[DFT-r2SCAN] C2PSiZr4 (11-20) (space group No. 187), d_slab = 6.7 Å: mean distance to the nearest neighbour = 2.254 Å, distance between the film's outermost nuclei = 5.615 Å, shortest distance between two atoms = 2.139 Å
[DFT (LDA)] zeta′-Au5Sn: density of states within about 0.4 eV of the Fermi level = 0.287 states/eV per atom
[DFT-r2SCAN] AgGa7 (space group Fm-3m), neutral C interstitial, 32-atom cell: density of states within about 0.4 eV of the Fermi level = 0.361 states/eV per atom
[SevenNet-l3i5 (machine-learned potential)] GaY3Zn2 (space group No. 12): shear modulus (Hill average) = 22.80 GPa, Young's modulus (Hill average) = 61.06 GPa, elastic constant C11 = 97.82 GPa, elastic constant C12 = 48.08 GPa, elastic constant C13 = 43.47 GPa, elastic constant C33 = 104.4 GPa
[PET-OMAD-S (machine-learned potential)] LaMgRh4 (space group No. 216), Mg_{La}^0, 24-atom cell, chemical potentials of the pure elements: defect formation energy = 1.15 eV
[DFT-r2SCAN] GaRuU (10-10) (space group No. 189), d_slab = 17.4 Å: density of states within about 0.2 eV of the Fermi level = 0.994 states/eV per atom, spin polarisation near the Fermi level = 24.92 %, largest spin moment on one atom = 2.163 μB
[DFT-PBEsol] Sc4Ag2InAl (space group R-3m): elastic constant C33 = 161.4 GPa, elastic constant C44 = 30.56 GPa, Poisson's ratio (Hill average) = 0.320, longitudinal speed of sound in a polycrystal = 4.864 km/s, transverse speed of sound in a polycrystal = 2.505 km/s, elastic Debye temperature = 307.4 K
[PET-OMAD-S (machine-learned potential)] Pd9Sb2Ta (space group No. 123), Ta_{Pd}^0 (site 4 of 4), 24-atom cell, chemical potentials of the pure elements: defect formation energy = 0.98 eV